Within RPBE//rev-vdW-DF2, CH3NCCH(ads) → CH2NCCH(ads) + H(ads) on the Ru(10-11) surface (remark: not checked against measurements) is found to have a reaction energy for separately adsorbed reactants and products of 0.15 eV.